| Crystal | Space group | Case | Method | Scalar surface stress ½ Tr f (positive if tensile) [N/m] |
|---|---|---|---|---|
| Sn$_{2}$Mg$_{2}$Ba | P4/nmm | (100)-oriented surface, Sn2Mg2Ba-terminated, with Sn2Mg2Ba beneath | r²SCAN | 0.4 |
| NbCoBa$_{4}$O$_{8}$ | Cmmm | (010)-oriented surface, O-terminated, with Ba$_{2}$O beneath | r²SCAN+U | 1.3 |
| Y3Ni4Al2 | C2/m | (100) surface, ending in half a plane of Y over Ni | r²SCAN | 0.7 |
| Bi$_{2}$Sc$_{2}$Ba$_{2}$S | I4/mmm | (001)-oriented surface, Ba-terminated, with Bi beneath | r²SCAN+rVV10 | 0.6 |
| La5Ir2O12 | C2/m | (001) surface, ending in half a plane of Ir over 2 O | r²SCAN | 3.4 |
| CrPSe$_{3}$S | C2/m | (111)-oriented surface, Se-terminated, with CrS beneath | r²SCAN+rVV10 | 0.3 |
| AuLa | Cmcm | (010)-oriented surface, La-terminated, with Au beneath | r²SCAN | 1.2 |
| rock-salt silver(I) fluoride | - | (111)-oriented surface, terminated by a half layer of F, with Ag beneath | r²SCAN | 0.2 |
| Nb2RhAl3 | P63/mmc | (10-10) surface, ending in Nb2Al over 2 Al | r²SCAN | 0.4 |
| Sc$_{5}$Ge$_{4}$ | Pnma | (010)-oriented surface, Ge-terminated, with Sc beneath | r²SCAN | 1.1 |
| Al$_{3}$AuFe$_{2}$ | P4/mmm | (001)-oriented surface, terminated by a half layer of Au, with Al beneath | r²SCAN | 2.1 |
| AlPtY | Pnma | (100)-oriented surface, Y-terminated, with Al beneath | r²SCAN | 1.4 |
| RuNb$_{8}$ | I4/mmm | (100)-oriented surface, terminated by 3 Nb, with Nb$_{2}$Ru beneath | r²SCAN | 2.3 |
| Ga$_{10}$NiLa$_{2}$ | I4/mmm | (116)-oriented surface, Ga-terminated, with 3 Ga beneath | r²SCAN | 2.8 |
| TaMnO$_{4}$ | P2/c | (010)-oriented surface, terminated by 2 O, with Mn beneath | r²SCAN+U | 0.3 |
| InAsS | P2$_{1}$/m | (100)-oriented surface, S-terminated, with In beneath | r²SCAN+rVV10 | 0.7 |